Computed values

La2Cu3Cd14 in R-3m was studied in a learned potential, Reuss's bound at 300 K, on a structure that the potential relaxed and DFT didn't, where its MLIP-predicted bulk modulus (Reuss average) at 300 K equals 69.5 GPa.
Within r2SCAN, from the Fermi surface, CaPdAl in Cmcm is found to have an average unscreened plasma frequency of 5.11 eV.